Calculated properties

Crystal, Space group, Method, Result
KNdC₂O₆, Pmn2₁, r²SCAN, number of electrons in occupied 3p states per K atom 6.0; VBM-referenced center of mass of the occupied K 3p partial DOS -11.71 eV; number of electrons in occupied 5d states per Nd atom 1.2; VBM-referenced center of mass of the occupied Nd 5d partial DOS -3.78 eV; number of electrons in occupied 2p states per C atom 1.4; VBM-referenced center of mass of the occupied C 2p partial DOS -5.87 eV
Na₂SnS₃·7H₂O, P-1, r²SCAN+rVV10, number of electrons in occupied 5s states per Sn atom 1.2; VBM-referenced center of mass of the occupied Sn 5s partial DOS -7.65 eV; number of electrons in occupied 5p states per Sn atom 1.9; VBM-referenced center of mass of the occupied Sn 5p partial DOS -4.71 eV; number of electrons in occupied 2p states per O atom 5.0; VBM-referenced center of mass of the occupied O 2p partial DOS -4.33 eV
Ca3AgSn, Cmcm, r²SCAN, number of electrons in occupied 4d states per Ag atom 9.9; occupied Ag 4d band centre relative to E_F -4.71 eV; number of electrons in occupied 5s states per Sn atom 1.7; occupied Sn 5s band centre relative to E_F -7.09 eV; number of electrons in occupied 5p states per Sn atom 4.3; occupied Sn 5p band centre relative to E_F -1.59 eV
C₁₄H₂₆Cl₄Hg₂N₂O₄P₂S₂, P-1, r²SCAN+rVV10, number of electrons in occupied 2p states per C atom 3.0; VBM-referenced center of mass of the occupied C 2p partial DOS -5.37 eV; number of electrons in occupied 3p states per P atom 1.4; VBM-referenced center of mass of the occupied P 3p partial DOS -6.94 eV; number of electrons in occupied 2p states per O atom 4.6; VBM-referenced center of mass of the occupied O 2p partial DOS -5.38 eV
Sn₂Mg₃La, C2/m, r²SCAN, number of electrons in occupied 5p states per Sn atom 3.7; occupied Sn 5p band centre relative to E_F -2.71 eV
Ti₄CP₂N, P-3m1, r²SCAN, number of electrons in occupied 3d states per Ti atom 2.8; occupied Ti 3d band centre relative to E_F -2.77 eV; number of electrons in occupied 2p states per C atom 3.4; occupied C 2p band centre relative to E_F -3.24 eV; number of electrons in occupied 3p states per P atom 3.8; occupied P 3p band centre relative to E_F -3.45 eV
Ga₅Cu₂La₅, C2/m, r²SCAN, number of electrons in occupied 5d states per La atom 2.1; occupied La 5d band centre relative to E_F -1.74 eV; number of electrons in occupied 4f states per La atom 0.1; occupied La 4f band centre relative to E_F -1.12 eV; number of electrons in occupied 3d states per Cu atom 9.7; occupied Cu 3d band centre relative to E_F -3.14 eV
MoScAcO₆, P312, r²SCAN, number of electrons in occupied 3d states per Sc atom 1.2; VBM-referenced center of mass of the occupied Sc 3d partial DOS -2.43 eV; number of electrons in occupied 6d states per Ac atom 0.9; VBM-referenced center of mass of the occupied Ac 6d partial DOS -2.60 eV; number of electrons in occupied 5f states per Ac atom 0.4; VBM-referenced center of mass of the occupied Ac 5f partial DOS -1.88 eV
MnLaRbS₃, Cmcm, r²SCAN+rVV10, number of electrons in occupied 4p states per Rb atom 6.0; VBM-referenced center of mass of the occupied Rb 4p partial DOS -10.41 eV; number of electrons in occupied 5d states per La atom 1.8; number of electrons in occupied 4f states per La atom 0.2; VBM-referenced center of mass of the occupied La 4f partial DOS -1.33 eV; number of electrons in occupied 3d states per Mn atom 5.4
C2H6CuISe, P21/c, r²SCAN+rVV10, number of electrons in occupied 5p states per I atom 5.5; VBM-referenced center of mass of the occupied I 5p partial DOS -2.38 eV
C₄H₁₄F₂N₂O₁₀P₂U₂, P-1, r²SCAN+rVV10, number of electrons in occupied 5f states per U atom 2.6; VBM-referenced center of mass of the occupied U 5f partial DOS -1.54 eV; number of electrons in occupied 2p states per C atom 2.9; VBM-referenced center of mass of the occupied C 2p partial DOS -4.73 eV; number of electrons in occupied 3p states per P atom 1.4; VBM-referenced center of mass of the occupied P 3p partial DOS -4.96 eV
UOBr3, P42/mnm, r²SCAN+rVV10, number of electrons in occupied 6d states per U atom 1.8; VBM-referenced center of mass of the occupied U 6d partial DOS -3.19 eV; number of electrons in occupied 5f states per U atom 2.7; VBM-referenced center of mass of the occupied U 5f partial DOS -1.35 eV; number of electrons in occupied 2p states per O atom 4.4; VBM-referenced center of mass of the occupied O 2p partial DOS -3.85 eV
TaZrC, P3m1, r²SCAN, number of electrons in occupied 4d states per Zr atom 2.9; occupied Zr 4d band centre relative to E_F -2.30 eV; number of electrons in occupied 5d states per Ta atom 3.8; occupied Ta 5d band centre relative to E_F -2.56 eV; number of electrons in occupied 2p states per C atom 3.3; occupied C 2p band centre relative to E_F -3.94 eV
BiCa₄AsN, I4mm, r²SCAN+rVV10, number of electrons in occupied 6s states per Bi atom 1.8; occupied Bi 6s band centre relative to E_F -9.79 eV; number of electrons in occupied 6p states per Bi atom 4.7; occupied Bi 6p band centre relative to E_F -1.06 eV; number of electrons in occupied 4s states per As atom 1.8; occupied As 4s band centre relative to E_F -9.15 eV
BiZr₂As, R-3m, r²SCAN, number of electrons in occupied 4d states per Zr atom 3.1; occupied Zr 4d band centre relative to E_F -2.62 eV; number of electrons in occupied 6s states per Bi atom 1.6; occupied Bi 6s band centre relative to E_F -11.26 eV; number of electrons in occupied 6p states per Bi atom 3.7; occupied Bi 6p band centre relative to E_F -2.81 eV
Nb₄RbBr₁₁, Pmma, r²SCAN+rVV10, number of electrons in occupied 4p states per Rb atom 6.0; VBM-referenced center of mass of the occupied Rb 4p partial DOS -11.70 eV; number of electrons in occupied 4d states per Nb atom 4.0; VBM-referenced center of mass of the occupied Nb 4d partial DOS -2.81 eV; number of electrons in occupied 4p states per Br atom 5.3; VBM-referenced center of mass of the occupied Br 4p partial DOS -4.22 eV
CsLaCuO3, C2/m, r²SCAN+U, number of electrons in occupied 3d states per Cu atom 9.3; VBM-referenced center of mass of the occupied Cu 3d partial DOS -3.85 eV; number of electrons in occupied 2p states per O atom 5.0; VBM-referenced center of mass of the occupied O 2p partial DOS -2.05 eV
PdBi₂O₅, Pnma, r²SCAN, number of electrons in occupied 6s states per Bi atom 1.7; VBM-referenced center of mass of the occupied Bi 6s partial DOS -8.65 eV; number of electrons in occupied 6p states per Bi atom 1.4; VBM-referenced center of mass of the occupied Bi 6p partial DOS -3.50 eV; number of electrons in occupied 4d states per Pd atom 7.8; VBM-referenced center of mass of the occupied Pd 4d partial DOS -4.06 eV
TlHgICl2, P21/m, r²SCAN+rVV10, number of electrons in occupied 6s states per Tl atom 2.0; VBM-referenced center of mass of the occupied Tl 6s partial DOS -3.33 eV; number of electrons in occupied 6p states per Tl atom 0.9; number of electrons in occupied 5d states per Hg atom 9.9; VBM-referenced center of mass of the occupied Hg 5d partial DOS -5.68 eV; number of electrons in occupied 5p states per I atom 5.2
YbRuIrSi2, I-4m2, r²SCAN, number of electrons in occupied 5d states per Yb atom 1.9; occupied Yb 5d band centre relative to E_F -4.03 eV; number of electrons in occupied 4f states per Yb atom 13.6; occupied Yb 4f band centre relative to E_F -0.67 eV; number of electrons in occupied 4d states per Ru atom 7.5; occupied Ru 4d band centre relative to E_F -2.58 eV
SrZn2Si2, P4/nmm, r²SCAN, number of electrons in occupied 3d states per Zn atom 9.9; occupied Zn 3d band centre relative to E_F -7.87 eV; number of electrons in occupied 3p states per Si atom 3.8; occupied Si 3p band centre relative to E_F -3.04 eV
YbLa₂S₄, I-42d, r²SCAN, number of electrons in occupied 3p states per S atom 4.6; VBM-referenced center of mass of the occupied S 3p partial DOS -3.93 eV
RhMnCuO₆, C2/c, r²SCAN+U, number of electrons in occupied 3d states per Cu atom 9.1; VBM-referenced center of mass of the occupied Cu 3d partial DOS -3.78 eV; number of electrons in occupied 3d states per Mn atom 4.8; VBM-referenced center of mass of the occupied Mn 3d partial DOS -4.18 eV; number of electrons in occupied 4d states per Rh atom 6.6; VBM-referenced center of mass of the occupied Rh 4d partial DOS -4.47 eV
Nb₄InC₂Bi, P-6m2, r²SCAN, number of electrons in occupied 4d states per Nb atom 4.1; occupied Nb 4d band centre relative to E_F -3.12 eV; number of electrons in occupied 5s states per In atom 1.1; occupied In 5s band centre relative to E_F -5.80 eV; number of electrons in occupied 5p states per In atom 2.1; occupied In 5p band centre relative to E_F -2.94 eV
CuPtIrZr, Pmmm, r²SCAN, number of electrons in occupied 4d states per Zr atom 3.0; occupied Zr 4d band centre relative to E_F -4.05 eV; number of electrons in occupied 5d states per Ir atom 8.1; occupied Ir 5d band centre relative to E_F -3.29 eV; number of electrons in occupied 5d states per Pt atom 8.9; occupied Pt 5d band centre relative to E_F -4.28 eV
Sn₂GeF₆, P-1, r²SCAN, number of electrons in occupied 5s states per Sn atom 1.7; VBM-referenced center of mass of the occupied Sn 5s partial DOS -3.28 eV; number of electrons in occupied 5p states per Sn atom 0.9; VBM-referenced center of mass of the occupied Sn 5p partial DOS -3.44 eV; number of electrons in occupied 4s states per Ge atom 1.6; VBM-referenced center of mass of the occupied Ge 4s partial DOS -4.28 eV
RuW₂B₂, P4/mnc, r²SCAN, number of electrons in occupied 5d states per W atom 4.8; occupied W 5d band centre relative to E_F -3.89 eV; number of electrons in occupied 4d states per Ru atom 7.1; occupied Ru 4d band centre relative to E_F -3.57 eV; number of electrons in occupied 2p states per B atom 2.6; occupied B 2p band centre relative to E_F -5.15 eV
KGdP₂O₇·2H₂O, P2₁/c, r²SCAN, number of electrons in occupied 3p states per K atom 6.0; VBM-referenced center of mass of the occupied K 3p partial DOS -11.01 eV; number of electrons in occupied 5d states per Gd atom 1.1; VBM-referenced center of mass of the occupied Gd 5d partial DOS -3.39 eV; number of electrons in occupied 4f states per Gd atom 7.1; VBM-referenced center of mass of the occupied Gd 4f partial DOS -2.02 eV
(H3O)K2UO2(C2O4)2(HSeO3)·H2O, P-1, r²SCAN+U, number of electrons in occupied 1s states per H atom 0.4; VBM-referenced center of mass of the occupied H 1s partial DOS -7.46 eV; number of electrons in occupied 2p states per C atom 1.9; VBM-referenced center of mass of the occupied C 2p partial DOS -6.17 eV; number of electrons in occupied 2p states per O atom 4.7; VBM-referenced center of mass of the occupied O 2p partial DOS -3.09 eV
Rb3Y2NpSe6, C2/m, r²SCAN+rVV10, number of electrons in occupied 4p states per Se atom 4.9; VBM-referenced center of mass of the occupied Se 4p partial DOS -2.59 eV
Al₂Zn₃La₃, Cmcm, r²SCAN, number of electrons in occupied 3p states per Al atom 2.6; occupied Al 3p band centre relative to E_F -1.88 eV
V₂MgTe₂O₁₀, P-1, r²SCAN, number of electrons in occupied 3d states per V atom 2.9; VBM-referenced center of mass of the occupied V 3d partial DOS -3.72 eV; number of electrons in occupied 5s states per Te atom 1.4; VBM-referenced center of mass of the occupied Te 5s partial DOS -8.10 eV; number of electrons in occupied 5p states per Te atom 1.8; VBM-referenced center of mass of the occupied Te 5p partial DOS -4.44 eV